When an O atom (bonded to 1 In, 1 Ga and 1 Zn; 3.82 Å from the defect) at interstitial H (charge -1; as H on metal; nearest metals In at 1.8 Å, Ga at 2.8 Å, In at 3.1 Å, In at 3.1 Å and Zn at 3.2 Å) in a-InGaZnO4 at a low density of 4.75 g/cm³ is calculated with r²SCAN (remark: such values missed their lab check; a learned potential made the glass; usually not the lowest form at this charge), the ¹⁷O C_Q is 3.25 MHz and the asymmetry parameter of the nuclear quadrupole interaction is 0.85.